Relaxed structures from a DFT study of these cases:
- solid Fe(C6H4NS)(C5H5); molecular crystal
- gaseous Fe(C6H4NS)(C5H5)

They can include metastable forms, forms that only their symmetry keeps from distorting, and reference structures, such as a clean host or a free molecule. Many lattices were held, and may come from another functional.

The crystal (Fe(C6H4NS)(C5H5)), relaxed in rev-vdW-DF2 with the lattice free:
{"group": "Pnma", "cell": {"a": 9.756, "b": 8.755, "c": 11.147}, "sites": [["C", "4c", 0.17, 0.25, 0.751], ["C", "4c", 0.184, 0.25, 0.3432], ["C", "4c", 0.2366, 0.25, 0.1086], ["C", "8d", 0.0106, 0.1681, 0.8913], ["C", "8d", 0.1065, 0.6681, 0.4672], ["C", "8d", 0.1091, 0.1176, 0.8047], ["C", "8d", 0.2032, 0.6159, 0.5545], ["Fe", "4c", 0.2009, 0.25, 0.9324], ["H", "4c", 0.2486, 0.75, 0.1843], ["H", "8d", 0.0466, 0.5959, 0.4074], ["H", "8d", 0.0522, 0.5962, 0.051], ["H", "8d", 0.136, 0.5007, 0.7864], ["H", "8d", 0.2295, 0.0024, 0.5735], ["N", "4c", 0.2423, 0.25, 0.4351], ["S", "4c", 0.0979, 0.25, 0.2112]]}

A free molecule (11 C, 1 Fe, 9 H, 1 N and 1 S atoms), relaxed in rev-vdW-DF2:
23
pbc="F F F"
H 2.274 -1.592 0.396
H 1.964 0.652 1.892
H 1.966 -0.908 -2.209
H 1.466 2.716 0.208
H 1.47 1.753 -2.324
H -1.782 2.065 -1.013
H -1.474 -0.17 -2.503
H -1.467 1.388 1.605
H -0.965 -2.248 -0.819
N -3.27 -2.543 3.137
C -2.238 -2.145 2.753
S -0.714 -1.601 2.253
C 2.088 -0.59 0.015
C 1.924 0.596 0.806
C 1.929 -0.228 -1.361
C 1.664 1.687 -0.084
C 1.668 1.178 -1.422
C -1.594 1.065 -0.627
C -1.43 -0.12 -1.417
C -1.422 0.72 0.748
C -1.155 -1.214 -0.541
C -1.148 -0.693 0.801
Fe 0.247 0.231 -0.295

A free molecule (11 C, 1 Fe, 9 H, 1 N and 1 S atoms), relaxed in rev-vdW-DF2:
23
pbc="F F F"
H -0.279 2.619 -0.057
H -1.552 1.485 2.061
H -0.736 1.084 -2.227
H -2.791 -0.761 1.183
H -2.291 -1.009 -1.472
H 0.947 -0.366 2.794
H -0.191 -2.574 1.713
H 2.308 0.933 0.826
H 0.442 -2.643 -0.932
N 2.063 2.363 -2.314
C 2.163 1.202 -2.195
S 2.341 -0.467 -2.061
C -0.893 1.722 -0.079
C -1.563 1.121 1.036
C -1.136 0.907 -1.231
C -2.217 -0.068 0.573
C -1.952 -0.198 -0.83
C 1.038 -0.688 1.759
C 0.434 -1.856 1.187
C 1.751 0.004 0.729
C 0.756 -1.894 -0.208
C 1.57 -0.74 -0.487
Fe -0.212 -0.176 0.233
